First-principles data

According to HSE06, cubic Cs₂GdI₆Li (space group #225) has a computed minimum vertical gap between the valence and conduction bands of 3.78 eV and a computed band-gap energy (incl. SOC) of 3.42 eV.

At the HSE06 level, monoclinic O₉V₃Y₂ (space group #4) shows a computed minimum vertical gap between the valence and conduction bands of 2.09 eV.

At the HSE06 level, orthorhombic CsKS₃ (space group #36) shows a computed minimum vertical gap between the valence and conduction bands of 2.62 eV and a computed band-gap energy (incl. SOC) of 2.51 eV.

At the HSE06 level, rhombohedral HfS₈Sm₃Tl₃ (space group #166) (remark: 4f levels left out) shows a computed minimum vertical gap between the valence and conduction bands of 1.67 eV, a computed band-gap energy (incl. SOC) of 1.64 eV and a computed lowest direct energy gap with spin–orbit effects of 1.64 eV.

According to r2SCAN, orthorhombic H₈La₂Sr (space group #71) has a computed minimum vertical gap between the valence and conduction bands of 2.60 eV.

At the r2SCAN level, monoclinic Cu₂S₈Tl₂Zr₃ (space group #12) shows a computed minimum vertical gap between the valence and conduction bands of 1.10 eV and a computed band-gap energy (incl. SOC) of 1.00 eV.

According to HSE06, monoclinic I₃RbTi (space group #12) has a computed minimum vertical gap between the valence and conduction bands of 2.48 eV and a computed band-gap energy (incl. SOC) of 2.41 eV.

According to HSE06, orthorhombic GaSr₂Te₅Y (space group #36) has a computed minimum vertical gap between the valence and conduction bands of 1.24 eV, a computed band-gap energy (incl. SOC) of 0.97 eV and a computed lowest direct energy gap with spin–orbit effects of 0.97 eV.

According to HSE06, Nb3SeBr4Cl3 (space group P3m1) has a computed minimum vertical gap between the valence and conduction bands of 1.65 eV and a computed band-gap energy (incl. SOC) of 1.65 eV.

According to HSE06, rhombohedral F₁₀Mn₄Zn (space group #166) has a computed minimum vertical gap between the valence and conduction bands of 4.91 eV.

According to r2SCAN, InGaAl2S6 (space group C2/c) has a computed minimum vertical gap between the valence and conduction bands of 2.03 eV.

At the HSE06 level, Cd2(SO4)(OH)2 (space group P21/c) shows a computed minimum vertical gap between the valence and conduction bands of 4.86 eV and a computed band-gap energy (incl. SOC) of 4.70 eV.

At the HSE06 level, monoclinic Cl₆CrInRb (space group #5) shows a computed minimum vertical gap between the valence and conduction bands of 3.02 eV.

At the HSE06 level, K2PbNiO4 (space group C2) shows a computed minimum vertical gap between the valence and conduction bands of 1.86 eV and a computed band-gap energy (incl. SOC) of 1.77 eV.

According to r2SCAN, trigonal ordered Rb₁.₅Na₀.₅TeO₃ (space group #164) has a computed minimum vertical gap between the valence and conduction bands of 3.88 eV and a computed band-gap energy (incl. SOC) of 3.72 eV.

According to HSE06, monoclinic Li₂O₆TeW (space group #14) has a computed minimum vertical gap between the valence and conduction bands of 4.92 eV, a computed band-gap energy (incl. SOC) of 4.80 eV and a computed lowest direct energy gap with spin–orbit effects of 4.83 eV.